compound	space group	functional	result
SrCa7Mn5Ti3O22	P1	r²SCAN+U	effective electron mass at 4° to the c direction 0.51 m₀; electron effective mass m* along a direction tilted 4° from the reciprocal axis b* 0.86 m₀; electron effective mass along [100] 29 m₀
LaCuIn4	Cmcm	r²SCAN	CIELAB lightness L* 84; CIELAB a* (+ red, − green) 2; b* value 2; CIELAB chroma C* 2
MnGa2TeS3	P1	r²SCAN	stiffness coefficient c45 -1.2 GPa; stiffness coefficient c46 -0.5 GPa; stiffness coefficient c56 2.8 GPa
YScPdCu	F-43m	r²SCAN	Y-4d N(EF) per eV per Y atom 0.76; Sc-3d N(EF) per eV per Sc atom 0.86; Pd-4d N(EF) per eV per Pd atom 0.20; Cu-3d N(EF) per eV per Cu atom 0.12
C13H10BrN3O3	P-1	r²SCAN+rVV10	n(C 2p) per atom summed over filled states 2.6; normalized first moment of the occupied C 2p projected density of states about the VBM -5.09 eV; n(H 1s) per atom summed over filled states 0.7; normalized first moment of the occupied H 1s projected density of states about the VBM -5.66 eV; n(O 2p) per atom summed over filled states 4.5; normalized first moment of the occupied O 2p projected density of states about the VBM -3.50 eV
C11H14Cl2N2Sn	P-1	r²SCAN+rVV10	n(N 2p) per atom summed over filled states 3.8; normalized first moment of the occupied N 2p projected density of states about the VBM -5.06 eV; n(H 1s) per atom summed over filled states 0.7; normalized first moment of the occupied H 1s projected density of states about the VBM -5.91 eV; n(Sn 5s) per atom summed over filled states 1.1; normalized first moment of the occupied Sn 5s projected density of states about the VBM -6.45 eV
Y4PtGa3	Pmm2	r²SCAN	ε″ (interband, 3 eV) 8.2; ε″ (interband, 5 eV) 9.0
Sr2IrPt3Si4	P-4m2	r²SCAN	ΔEf -0.96 eV/atom